First-principles data

## Fe, (0001) thin film, approximately 8 Å thick, with Ag on the outermost Fe sites
AM05 results
net magnetic moment: 0.22 μB/atom